{"compound": "(101)-oriented α-cristobalite SiO2 with a single-silanol surface concentration of 4.9 × 10¹⁴ cm⁻²", "system": "C atom (in C12H14Y; bonded to 3 H and C; one of 2 alike) of the adsorbed product of the step O-H* + Y(MeCp)3 → O-Y(MeCp)2* + MeCpH, θ = 0.61 nm⁻²", "method": "HSE06 ΔSCF on r2SCAN+rVV10 geometries", "remark": "not checked against measurements; the product may have lower forms", "core-level C 1s binding-energy shift (relative to C bonded to 3 H and C in gaseous Y(MeCp)3) [eV]": -0.53}
{"compound": "the gas-phase dissociation Cu(hfac)2 → Cu(hfac) + hfac", "system": "hfac: hexafluoroacetylacetonato", "method": "r2SCAN-D4//ωB97X-D3(BJ)", "remark": "not checked against measurements", "bond dissociation energy at 0 K [eV]": 3.65}
{"compound": "Si transport along the symmetric Σ13 (510)[001] tilt grain boundary in bcc Mo", "method": "DFT-r2SCAN", "remark": "this method missed its lab check", "activation energy including any defect formation (along [001]) [eV]": 2.57}
{"compound": "stepped Ta(110) surface with a single Pt adatom at a close-packed step", "method": "transition-state theory on PBEsol", "remark": "the same calculation in r2SCAN+rVV10 missed its lab check on barriers", "rate per path of hopping along the step's foot (25 °C) [s⁻¹]": 28, "rate per path of hopping along the step's foot (100 °C) [s⁻¹]": 4100, "rate per path of hopping along the step's foot (250 °C) [s⁻¹]": 1.2e+06, "rate per path of hopping along the step's foot (400 °C) [s⁻¹]": 2.8e+07}
{"compound": "tetragonal Nb4N3", "space_group": "I4/mmm, tetragonal", "system": "Mg impurity, element-rich limits at μi = μi(pure element) or where a vacancy formation energy reaches zero, other compounds neglected", "method": "RPBE on r2SCAN geometries", "remark": "the same calculation in r2SCAN missed its lab check", "equilibrium activation energy of diffusion by Nb vacancies, from its most stable site (Nb-rich) [eV]": 4.65, "equilibrium activation energy of diffusion by Nb vacancies, from its most stable site (N-rich) [eV]": 3.28}
{"compound": "the reaction HfCl4* + SiI3* → HfCl3* + SiClI3* on Si-terminated HfSi(210) (axes b < c < a)", "method": "harmonic transition-state theory on optB88-vdW//rev-vdW-DF2", "remark": "the same calculation in rev-vdW-DF2 missed its lab check on barriers; an adsorbate has partly split; a pose with a barely broken bond is lower; close to its periodic image, so may depend on the cell's size; the barrier may be too low, as DFT didn't follow the whole path; a much lower path may exist", "log10 of the backward rate constant in s⁻¹ (300 °C, per site at unit coverages)": 2.7}
{"compound": "the reaction Ru(EtCp)2* → Ru(EtCp)* + (EtCp)* on Al-terminated RuAl(100) precovered with 4.3 C2H5 per nm²", "system": "1.61 nm² cell", "method": "RPBE//rev-vdW-DF2", "remark": "the saddle has no imaginary mode on a rigid slab; DFT didn't follow the whole path; the reactant is unbound in this method, so this means little", "activation barrier from the adsorbed reactant [eV]": 2.96}
{"compound": "β-phase Si3N4 (0001) surface with areal densities of 6.0 NH2/nm² and 6.0 NH/nm²", "system": "band of the symmetric N-H stretch of weakly hydrogen-bonded NH2 bonded to Si (5 modes per cell) at the reacting site before the step N-MoF5* + NH3 → N-MoF4(NH2)* + HF (earlier: MoF6 binds at N-H and loses F as HF; one surface proton had also moved), 1.5 nm² supercell", "method": "r2SCAN+rVV10", "remark": "such values missed their lab check in r2SCAN+rVV10", "harmonic wavenumber of the band's lowest mode [cm-1]": 3472, "harmonic wavenumber of the band's highest mode [cm-1]": 3538, "harmonic wavenumber (as seen by a field normal to the surface) [cm-1]": 3497, "harmonic wavenumber (as seen by a field parallel to the surface) [cm-1]": 3516}
{"compound": "HfF3-NHHf(OH)3 + H2O2 reaction (aq, Hf–N cleavage, O–O retained, cluster model of oxidized Hf nitride surface)", "system": "explicit solvation by 3 further H2O, 1 mol dm⁻³ etchant, mechanism in which the metal first coordinates the new ligand", "method": "ωB97M-V/SMD//B3LYP-D4", "remark": "this method missed its lab check; the metal has fewer neighbors than in many solids, so may react far more easily than its film; the metal may hold too few waters; ωB97M-V's barriers on metals are below measured ones; forms with a further bridge, which can be much lower, were left out", "Gibbs energy barrier at 25 °C (largest rise from the reactants or any minimum reached first) [kJ/mol]": 73.0, "log10 of the Eyring rate per bond in s⁻¹ (25 °C, 1 mol/L of etchant)": 0.0}
{"compound": "monoclinic InGaZnO4", "space_group": "P2/m, monoclinic", "system": "vacancy on the gallium sublattice complexed with silicon substituting for gallium, ordered-cation model, N↑ − N↓ equivalent to 1 μB at q = -1 and 0 μB at q = -2, q = -1 not in its lowest-energy configuration but a metastable one", "method": "DFT-r2SCAN", "remark": "one charge is never the lowest (negative U); such values missed their lab check", "relaxation energy (charge -1, from the geometry of charge -2) [eV]": 0.43, "Huang Rhys factor (charge -1, from the geometry of charge -2)": 11, "effective phonon energy (charge -1, along the -1/-2 configuration coordinate) [meV]": 26, "relaxation energy (charge -2, from the geometry of charge -1) [eV]": 0.51, "Huang Rhys factor (charge -2, from the geometry of charge -1)": 12, "effective phonon energy (charge -2, along the -1/-2 configuration coordinate) [meV]": 30}
{"compound": "polar orthorhombic (Pca21) Hf0.5Zr0.5O2 with Mg on 6.25% of the cation sites and compensating vacancies on 3.12% of the O sites", "system": "clamped to the polar phase's (001) plane at 0% biaxial strain, in its own lowest orientation, one quasi-random Hf15Zr15Mg2O62 cell", "method": "HSE06 on r2SCAN+rVV10 geometries", "remark": "not checked against measurements", "energy relative to the polar Pca21 film [meV per formula unit]": 0.0}
{"compound": "CH2CHC(ads) → CHCHC(ads) + H(ads) on Al-terminated D023-ZrAl3(110)", "method": "optB88-vdW//rev-vdW-DF2", "remark": "the same calculation in rev-vdW-DF2 missed its lab check", "activation barrier from the adsorbed reactant [eV]": 1.34}
{"compound": "A-type La2O3", "system": "hafnium substituting for lanthanum complexed with aluminum substituting for lanthanum, in the q = +1 charge state", "method": "DFT-r2SCAN", "remark": "such values missed their lab check", "initial-state O 1s binding-energy shift from the perfect crystal (mean over 2 atoms 4.4 Å from the defect's centre) [eV]": -0.30, "initial-state O 1s binding-energy shift from the perfect crystal (one atom 5.3 Å from the defect's centre) [eV]": -0.24}
{"compound": "BH2OC(CF3)(CHC(CF3)(O)) on the (100) surface of iridium", "method": "optB88-vdW//rev-vdW-DF2", "remark": "the same calculation in rev-vdW-DF2 missed its lab check; a lower, chelated state may have been missed; some starts fell apart, so it may be short-lived", "adsorption energy (negative if bound) [eV]": -1.71, "formation energy (against BH3(g), H2O(g), CH4(g), HF(g) and H2(g)) [eV]": 6.26}
{"compound": "amorphous In-Ga-Zn oxide (In:Ga:Zn = 4:1:1)", "system": "In atom (with a share of the trapped electrons; neighbours O at 2.08, 2.13, 2.27 and 2.44 Å; nearest metal In at 2.90 Å; 1.73 Å from the defect) at an O vacancy (charge 0; the missing O was bonded to 3 In; nearest metals In at 1.7 Å, In at 2.1 Å, In at 2.5 Å, In at 3.1 Å and In at 3.1 Å)", "method": "HSE06 ΔSCF on r2SCAN geometries", "remark": "not checked against measurements; a learned potential made the glass; it may ionize in a larger cell", "core-level In 3d binding-energy shift (relative to its element's mean in the defect-free film) [eV]": -0.32}
{"compound": "gas-phase dissociative electron attachment e⁻ + CrO2(NEtMe)2 → CrO2(NEtMe) + NEtMe⁻", "method": "ωB97M-V//ωB97X-D3(BJ)", "remark": "not checked against measurements; the double hybrid and the other functionals disagree", "thermochemical threshold energy at 0 K [eV]": 1.55}
{"compound": "fluorinated (-111) surface of monoclinic HfO2 with 18.3 F atoms per nm²", "system": "Si atom (bonded to 2 H and 2 N) of intact adsorbed SiH2(NHtBu)2, θ = 0.76 nm⁻²", "method": "r2SCAN ΔSCF on r2SCAN+rVV10 geometries", "remark": "not checked against measurements; the surface is metastable, as it has a lower form; a bond of the surface opens", "core-level Si 2p3/2 binding-energy shift (relative to Si bonded to 2 H and 2 N in gaseous SiH2(NHtBu)2) [eV]": 0.60, "initial-state part of the Si 2p3/2 shift (relative to Si bonded to 2 H and 2 N in gaseous SiH2(NHtBu)2) [eV]": 1.71, "final-state (screening) part of the Si 2p3/2 shift (relative to Si bonded to 2 H and 2 N in gaseous SiH2(NHtBu)2) [eV]": -1.11}
{"compound": "non-crystalline In–Ga–Zn oxide with [In]:[Ga]:[Zn] = 2:1:3", "system": "Ga atom (neighbours O at 1.82, 1.83, 1.84 and 1.87 Å; nearest metal Zn at 2.96 Å), defect-free, melt-quenched sample 5", "method": "r2SCAN ΔSCF", "remark": "not checked against measurements; a learned potential made the glass", "core-level Ga 2p binding-energy shift (relative to its element's mean in the defect-free film) [eV]": -0.03}
{"compound": "a-In-Zn-O (cation ratio In:Zn = 1:3)", "system": "O atom (bonded to 1 In and 3 Zn; 3.87 Å from the defect) at an O vacancy with one H 2.4 Å away (charge -1; as H on metal; the missing O was bonded to 1 In and 3 Zn; the metals nearest to the vacant site are In at 1.7 Å, Zn at 1.8 Å, Zn at 2.0 Å, Zn at 2.3 Å and In at 3.3 Å)", "method": "DFT-r2SCAN", "remark": "not checked against measurements; a learned potential made the glass; it may ionize in a larger cell; metals trap two of the electrons, and in HSE06 such forms are almost never as stable as charge +1; without the cell's charged background, about 0.2 eV higher per unit of positive charge; with the core hole its sign may differ", "initial-state O 1s binding-energy shift (relative to its element's mean in the defect-free film) [eV]": -0.03, "initial-state O 1s binding-energy shift (relative to the same atom without the defect) [eV]": -0.22}
{"compound": "cubic Y2O3", "space_group": "Ia-3", "system": "Ca on Y's site next to a vacancy of O, charge 0, spin 1/2, on the Y site with 6 O at a mean 2.28 Å, about C1 symmetry, nucleus: O with 4 Y at 2.25 to 2.32 Å, 4.54 Å from the atom with the most spin", "method": "DFT-HSE06", "net p spin on the atom (in its PAW sphere) [electrons]": 0.010}
{"compound": "gaseous ZnEt(OSiMe3)", "system": "name: ethyl(trimethylsiloxo)zinc", "method": "binary-encounter-Bethe (BEB) theory on G0W0 levels//ωB97X-D3(BJ)", "remark": "not checked against measurements", "total electron-impact ionization cross section at 10 eV [Å²]": 0.0131, "total electron-impact ionization cross section at 12 eV [Å²]": 0.694, "total electron-impact ionization cross section at 15 eV [Å²]": 2.95, "total electron-impact ionization cross section at 20 eV [Å²]": 8.19, "total electron-impact ionization cross section at 30 eV [Å²]": 15.7, "total electron-impact ionization cross section at 50 eV [Å²]": 21.9}
{"compound": "freestanding (011)-oriented Hf0.5Zr0.5O2 thin film 4 cation layers thick, cut from the ferroelectric orthorhombic Pca2_1 phase", "system": "polar axis along c, alternating Hf and Zr planes, 3 H2O adsorbed on each surface and 1 H⁺ transferred from the positive to the negative surface per 37 Å² cell", "method": "one-shot HSE06 on r2SCAN+rVV10 orbitals and geometries", "remark": "not checked against measurements; some molecules are loosely bound and turn easily; sensitive to the arrangement of H; the k-mesh can miss a band edge", "electron affinity (from the bulk band edge, polarization's negative face) [eV]": 1.58}
{"compound": "a-Ga-Zn-O (cation ratio Ga:Zn = 5:1)", "system": "O atom (bonded to 3 Ga; 3.46 Å from the defect) at an O vacancy (charge 0; the missing O was bonded to 3 Ga; nearest metals Ga at 1.6 Å, Ga at 1.7 Å, Ga at 2.1 Å, Zn at 2.8 Å and Ga at 3.0 Å)", "method": "DFT-r2SCAN", "remark": "not checked against measurements; a learned potential made the glass; with the core hole its sign may differ", "initial-state O 1s binding-energy shift (relative to its element's mean in the defect-free film) [eV]": -0.40, "initial-state O 1s binding-energy shift (relative to the same atom without the defect) [eV]": -0.05}
{"compound": "polar Pca2_1 ZrO2(001) slab between the Ti faces of two TiN(111) electrodes shorted together", "system": "8 cation planes thick, rock-salt TiN strained to fit the film, abrupt single-domain model, polarization counted from cubic fluorite, with 1/2 O removed for each outermost cation at its top interface, at the bottom electrode", "method": "RPBE on r2SCAN+rVV10 geometries", "remark": "the same calculation in r2SCAN+rVV10 missed its lab check; a band edge is near the Fermi level in r2SCAN+rVV10, so carriers may spill into the film; electrons in the film probably pin an interface's barrier; includes any change in the interface's bonding", "change in the electron barrier on polarization switching (pointing away from the electrode minus toward it) [eV]": 0.20}
{"compound": "NH3-promoted Si–N hydrolysis of the silicon nitride model cluster Si(NHSiH3)(NH2)2-NHSiH3 in water", "system": "3 additional explicit water molecules, 1 M etchant, associative mechanism", "method": "ωB97M-V/C-PCM//B3LYP-D4", "remark": "this method missed its lab check", "Gibbs energy of the product complex relative to the separated reactants (25 °C) [kJ/mol]": -12.0}
{"compound": "a Ga vacancy near the interface of Si3N4 on the polar faces of Al0.25Ga0.75N", "system": "5.8 Å into the Al0.25Ga0.75N from interface 1, the metal face, (0001), of Al0.25Ga0.75N against Si3N4, at a site bonded to 4 N", "method": "DFT-HSE06", "remark": "one site in one model; the defect moves or rebonds away from this site", "net spin moment (charge state +4) [μB]": 1, "shortest distance across the vacancy, N-N (charge state +4) [Å]": 1.26, "largest Hirshfeld spin of one atom, on N (charge state +4) [μB]": 0.73}
{"compound": "MoCl5 on mono-H-terminated Ge(100)-(2×1), both dimer atoms carrying one H each", "system": "non-dissociative adsorption, θ = 0.78 nm⁻²", "method": "RPBE-D3//r2SCAN+rVV10", "remark": "not checked against measurements; the gap nearly closes, so it's sensitive to the cell and method", "adsorption energy (negative if bound) [eV]": -0.98}
{"compound": "β-Ga2O3 (space group C2/m) doped with 1.6×10²¹ cm⁻³ As (4.17% substitution on the Ga sublattice)", "system": "periodic array of neutral dopants, site beside 6 O, at the undoped r2SCAN lattice, lowest competing form, moved to the site beside 4 O, site symmetry m", "method": "DFT-r2SCAN", "remark": "not checked against measurements", "energy relative to the preferred form with site symmetry m [eV]": 0.22, "mean nearest-neighbor distance of As [Å]": 1.930, "shortest nearest-neighbor distance of As [Å]": 1.823, "longest nearest-neighbor distance of As [Å]": 2.165, "displacement of As from the lattice site [Å]": 0.27}
{"compound": "aqueous cleavage of the Si-Sb bond of SiH2(OH)-SbH2 (a cluster model of antimony-doped silicon) by acid hydrolysis with H3O⁺", "system": "3 additional explicit water molecules, 1 M etchant, associative mechanism", "method": "LC-ωPBE-D3(BJ)/SMD//B3LYP-D4", "remark": "this method missed its lab check; the change with temperature is unreliable; probably too high, as the hydronium must stay beside the bond", "log10 of the Eyring rate per bond in s⁻¹ (80 °C, 1 mol/L of etchant)": -3.4, "log10 of the Eyring rate per bond in s⁻¹ (160 °C, 1 mol/L of etchant)": -2.2}
{"compound": "a-In-Ga-O (cation ratio In:Ga = 2:1)", "system": "nearest metal to an H on metal at an O vacancy holding one H (charge -1; with two electrons trapped on metals)", "method": "HSE06 ΔSCF on r2SCAN geometries", "remark": "not checked against measurements; a learned potential made the glass; without the cell's charged background, about 0.2 eV higher per unit of positive charge; most sites may ionize in a larger cell; some sites aren't minima in HSE06; some sites include a lasting rearrangement of the glass; most sites are probably less stable than at charge +1", "core-level Ga 2p binding-energy shift (relative to its element's mean in the defect-free film, mean over 15 sites where that is Ga) [eV]": -0.24, "core-level Ga 2p binding-energy shift (relative to its element's mean in the defect-free film, lowest of 15 sites where that is Ga) [eV]": -0.64, "core-level Ga 2p binding-energy shift (relative to its element's mean in the defect-free film, highest of 15 sites where that is Ga) [eV]": 0.51, "core-level Ga 2p binding-energy shift (relative to its element's mean in the defect-free film, mean over the 5 sites where it's bonded to 3 O and 1 H) [eV]": -0.36, "core-level Ga 2p binding-energy shift (relative to its element's mean in the defect-free film, mean over the 8 sites where it's bonded to 4 O and 1 H) [eV]": -0.13}
{"compound": "hydrogen-passivated Si0.5Ge0.5(100)-2×1 surface with a single H bonded to every dimer atom", "system": "etch step (*Ge)(*Si)(*SiH)Ge(OH) + H2O(g) + H2O(g) → (*Si)(*SiH)Ge(OH)2 + *GeH + H2O(g) (H2O breaking the Ge-Ge back bond, with a second H2O as the proton's relay), Ge site, starting neighbours O 1.81 Å, Si 2.40 Å, Si 2.47 Å, Ge 2.45 Å, the 2.45 Å bond breaks, 1.22 nm² surface cell", "method": "HSE06-D3(BJ)//r2SCAN+rVV10", "remark": "its k-points omit Γ, so the gap may be too wide; one random arrangement of the alloy", "lowest unoccupied level of the slab (after the step, with any gaseous product gone, relative to vacuum) [eV]": -3.28}
{"compound": "monoclinic ZrO2(001) hydroxylated to 7.5 bridging OH/nm²", "system": "reaction O-H* + TaCl5 → O-TaCl4* + HCl (first ligand exchange), 1.07 nm² surface cell", "method": "r2SCAN+rVV10", "remark": "not checked against measurements", "adsorption energy before reaction (negative if bound) [eV]": -2.30, "reaction energy (from the separated reactants to the separated products) [eV]": -0.83, "reaction energy (from the separated reactants to the separated products, at the best site found) [eV]": -1.98, "reaction energy (from the separated reactants to the adsorbed products, before desorption) [eV]": -1.22, "desorption energy of the gaseous product [eV]": 0.39}